stannite Cu2HgGeS4 in I-42m, -2% biaxial strain in the (100) plane by HSE12+SOC => computed energy gap 1.6 eV [measured: unstrained Cu2HgGeS4 (high-temperature orthorhombic, Pmn21): band gap 1.6 eV]
ordered Sr0.5Ca0.5IrAl3 in Amm2, orthorhombic by PET-OMat-S (machine-learned potential) => incompressibility 75 GPa
CuHfSiAs in P4/nmm, tetragonal by HSE06 hybrid DFT => computed energy gap 0.0 eV
D019 Fe3Ge in P63/mmc by DFT (PBEsol) => unit-cell parameter a 5.076 Å, cell parameter along the c axis 4.161 Å, ρ_calc 8.590 g/cm^3, mean nearest-neighbour (NN) spacing 2.492 Å, smallest first-neighbour distance of germanium 2.538 Å, distance from Ge to its farthest first-shell neighbor 2.565 Å [measured: a = 5.174, c = 4.222 Å (DO19 (Ni3Sn type), powder, X-ray diffraction)]
InCd2SbO6 in R3, rhombohedral, on the lattice of Mg2InSbO6 by HSE06 hybrid DFT => computed lowest direct bandgap 3.317 eV
Al4FeMn3 in P4/mmm, tetragonal by PBEsol+DMFT => max. long-lived d moment (PM state) 2.107 μ_B, highest instantaneous on-site magnetic moment of the d electrons 2.653 μ_B
Al3NbMo4 in P4/mmm, -1.5% biaxial strain in the (100) plane by r2SCAN meta-GGA => cell parameter along the c axis 5.669 Å, ρ_calc 7.522 g/cm^3, mean nearest-neighbour (NN) spacing 2.607 Å, smallest first-neighbour distance of aluminum 2.623 Å, distance from Al to its farthest first-shell neighbor 2.838 Å, lattice strain Δd/d0 of the (100) planes 0.761 %
HfO2 in Pa-3, cubic by HSE06 hybrid DFT (remark: doubtful) => harmonic mean of the directional hole effective masses 1.163 m_0
CrCsTe2 in R3m, rhombohedral, -0.5% biaxial strain in the (0001) plane by DFT (PBEsol) => net magnetization 0.8 μB per atom
ReRb2F6 in P-3m1, trigonal, on the lattice of K2ReF6 by DFT (PBEsol) => polycrystalline shear modulus in the Voigt-Reuss-Hill approximation 21.13 GPa, E_Hill 55.37 GPa, C11 76.39 GPa, C12 36.08 GPa, C13 36.54 GPa, C33 67.22 GPa
Ga2InAgBa in Imm2, orthorhombic by vdW-DF (remark: doubtful: it includes the strain energy of another functional's geometry) => formation energy -0.4 eV/atom
IrCsS2 in R3m, rhombohedral by PBEsol+SOC => harmonic mean of the directional hole effective masses 1.019 m_0